Calculated properties

crystal  space group  method  remark  energy of mixing from NaF and RbF in the Fm-3m structure [meV/atom]
RbNaF2  P4/mmm  AM05  doubtful: the cell and its end members may not have kept one structure  126.3